DFT results

HSE06 predicts that In4As3P (Pmm2) has a calculated band gap E_g of 0.64 eV. HSE06 gives ZnAuB4C16N16 (C2/m) a calculated band gap E_g of 2.94 eV. r²SCAN+D4 predicts that BiB15Se16 (Cm) has a calculated band gap E_g of 1.47 eV. DD-RSH-CAM with spin-orbit coupling gives ordered Mg0.5Hg0.5S (P-4m2) a calculated band gap E_g of 2.67 eV. HSE06 predicts that LiSrBi (Pnma) has a calculated band gap E_g of 1.07 eV. an optimally tuned hybrid with spin-orbit coupling predicts that AgAlP2Se6 (C2) has a calculated band gap E_g of 2.32 eV. As measured, AgAlP2Se6 (monoclinic) has a band gap of 2.42 eV. DD-r²SCANH with spin-orbit coupling predicts that spinel Lu2MgS4 has a calculated band gap E_g of 3.52 eV. HSE06 predicts that Ca7Ti8SnO24 (I-4m2) has a calculated band gap E_g of 2.72 eV.